Computed values

| Formula | Space group | System | Theory | Remark | Result |
|---|---|---|---|---|---|
| monoclinic Na2HOBr | P2_1/m | neutral H vacancy, 30-site supercell | GW (G0W0@HSE06) | doubtful | theoretical largest energy gap near the Fermi level 5.568 eV |
| orthorhombic In2MnTeO8 | Cmmm | - | HSE06 | - | theoretical largest energy gap near the Fermi level 2.053 eV; theoretical HOMO-LUMO energy gap ΔEHL 2.053 eV; highest spin moment of any atom 3.013 μB |
| monoclinic Mg2Zn6S7Se | Cm | - | MS-B86bl | - | theoretical largest energy gap near the Fermi level 2.466 eV; theoretical HOMO-LUMO energy gap ΔEHL 2.466 eV |
| monoclinic CaTiGe2O7 | C2 | - | DD-r²SCANH | - | theoretical largest energy gap near the Fermi level 6.111 eV; theoretical HOMO-LUMO energy gap ΔEHL 6.111 eV |